DFT results

With DFT-r2SCAN, we obtain for the tetragonal MnRh5Cu2 (100) surface (I4/mmm, #139) (5.6 Å thick) a net magnetization of 0.39 μB/atom.
With DFT-PBEsol, we obtain for the orthorhombic WCrO4 (010) surface (Cmmm, #65) (13.4 Å thick) (remark: not the ground state) a net magnetization of 0.54 μB/atom.
Calculations on a slab cut parallel to the (101) plane of CrAl4 (film thickness ca. 12 Å, Miller indices {215} in the underlying tetragonal lattice, Ga substitution at the outermost Al positions) with HSEsol yield a net magnetization of 0.56 μB/atom.
With DFT-HSE06, we obtain for the tetragonal VGeSb (100) surface (P4/nmm, #129) (3.6 Å thick) a net magnetization of 0.67 μB/atom.
With DFT-r2SCAN, we obtain for tetragonal CoPt2Pd (P4/mmm, #123) a net magnetization of 0.77 μB/atom.
Calculations on the trigonal BaTaRhO6 (11-20) surface (P312, #149) (7.9 Å thick) with DFT-r2SCAN yield a net magnetization of 0.07 μB/atom.
Calculations on monoclinic MoSn4S10 (C2/m, #12) with DFT (LDA) yield a net magnetization of 0.05 μB/atom.
Calculations on a slab cut parallel to the (010) plane of Bi2InSbTe6 (film thickness ~10 Å, plane indexed on the ordered lattice, V replacing the outermost Sb atoms) with DFT-PBEsol yield a net magnetization of 0.20 μB/atom.
Calculations on the (11-20) surface of BaVRuO6 (P312) (5.1 Å film) with DFT-r2SCAN (remark: not the ground state) yield a net magnetization of 0.11 μB/atom.
With DFT-PBEsol, we obtain for orthorhombic Fe2Co (Fmmm, #69) a net magnetization of 2.23 μB/atom.
Calculations on the (11-20) surface of BaMoF6 (R-3m) (11.2 Å film) with DFT-PBEsol yield a net magnetization of 0.25 μB/atom.
With DFT-HSE06, we obtain for the (010) surface of Sr2CeIrO6 (P21/c) (5.8 Å film) a net magnetization of 0.10 μB/atom.
Calculations on the monoclinic PdNi4 (100) surface (C2/m, #12) (3.6 Å thick) with PBEsol+SOC yield a net magnetization of 0.65 μB/atom.
With DFT-r2SCAN, we obtain for trigonal KLiMnCl6 (P312, #149) a net magnetization of 0.33 μB/atom.
With TM, we obtain for triclinic Zn2MnNbO6 (P1, #1) a net magnetization of 0.40 μB/atom.
Calculations on tetragonal FeNi5 (P4/mmm, #123) with DFT-r2SCAN yield a net magnetization of 1.07 μB/atom.
With WC, we obtain for the paramontroseite vanadium(IV) oxide (100) surface (18.5 Å thick) a net magnetization of 0.33 μB/atom.
With DFT (LDA), we obtain for the trigonal CsFeGaF6 (11-20) surface (P312, #149) (5.4 Å thick) a net magnetization of 0.44 μB/atom.
Calculations on the trigonal CsVMo2O8 (10-10) surface (P-3m1, #164) (4.9 Å thick) with HISS yield a net magnetization of 0.17 μB/atom.
With HSE12, we obtain for the monoclinic Co2Pd3Ni4 (110) surface (C2/m, #12) (10.2 Å thick) a net magnetization of 0.98 μB/atom.
With DFT-PBEsol, we obtain for the hexagonal VSn2 (0001) surface (P6_222, #180) (12.1 Å thick) (remark: doubtful) a net magnetization of 0.13 μB/atom.
With DFT-PBEsol, we obtain for the cubic HfRuFeGa (110) surface (F-43m, #216) (4.3 Å thick) a net magnetization of 0.43 μB/atom.
Calculations on tetragonal Cr6N2AsP (I-42m, #121) with WC yield a net magnetization of 0.00 μB/atom.
With optB86b-vdW, we obtain for the L12 Fe3Ni (111) surface (Pm-3m, #221) (4.0 Å thick) a net magnetization of 2.22 μB/atom.